Calculated properties

The (001) surface of CeRuSn in C2/m (19.2 Å film) was studied in r2SCAN (remark: doubtful: the average over energy may be far from the value at the Fermi level itself, and can even change the other way), where its density of states within about 0.2 eV of the Fermi energy equals 0.868 states/eV per atom.